Crystal  Space group  Functional  Result
Cu5AuZn4  P4/mmm  DFT-r2SCAN  electronic density of states at the Fermi level N(EF) 0.25 per eV per atom
Ba4PtCu3  Pmm2  DFT-r2SCAN  mean atoms-in-molecules (AIM) basin volume for Ba 32.9 Å3; mean atoms-in-molecules (AIM) basin volume for Pt 35.0 Å3; mean atoms-in-molecules (AIM) basin volume for Cu 29.7 Å3
Sc2PtAs  Amm2  DFT-r2SCAN  ε2^inter(0.5 eV) 14; ε2^inter(0.75 eV) 19; ε2^inter(1 eV) 12; ε2^inter(1.25 eV) 12; ε2^inter(1.5 eV) 16; ε2^inter(2 eV) 16
Sc2MgAu4Sn  R-3m  DFT-HSE06  calculated bandgap 0.00 eV
Au7In3  P-1  DFT-r2SCAN  electron occupation of the 5d subshell per gold atom 9.7; band center ε_5d − EF of occupied Au states -4.59 eV; electron occupation of the 5s subshell per indium atom 1.4; band center ε_5s − EF of occupied In states -5.78 eV; electron occupation of the 5p subshell per indium atom 2.2; band center ε_5p − EF of occupied In states -3.92 eV
La2Ir3GaAl4  P-4m2  DFT-r2SCAN  wavelength of the reflectance dip 570 nm; reflectivity at the dip 50 %
NpSe4Cl6  P-1  r²SCAN+rVV10  average partial charge on neptunium by Bader partitioning 2.31 e; average partial charge on selenium by Bader partitioning 0.33 e; average partial charge on chlorine by Bader partitioning -0.61 e
CaSn2Te3  P-3m1  r²SCAN+rVV10  formation energy relative to the convex hull 41 meV per atom; cohesive energy of the solid 3.57 eV atom⁻¹; density 5.67 g/cc; heat of formation with spin-orbit effects included -0.777 eV atom⁻¹
Sc4CuZnGa2  R-3m  DFT-r2SCAN  C11 173 GPa; C12 54.0 GPa; C13 37.7 GPa; C33 190 GPa; C44 46.0 GPa; C14 -20.6 GPa
Rb2RuCl4F2  C2/m  r²SCAN+rVV10  maximum sphere-projected spin moment 1.14 Bohr magnetons
Cs2AgCaBr5  Cmc21  r²SCAN+rVV10  silver electric field gradient (Vzz) 9.63 ×10²¹ V/m²; (Vxx − Vyy)/Vzz at the Ag site 0.51; calcium electric field gradient (Vzz) 1.42 ×10²¹ V/m²; (Vxx − Vyy)/Vzz at the Ca site 0.72; magnitude of the Ca quadrupole coupling constant 1.40 MHz; Ca NQR frequency ν_NQR (highest line) 0.284 MHz
CuAmS2  P21/c  DFT-HSE06  calculated direct band gap 0.70 eV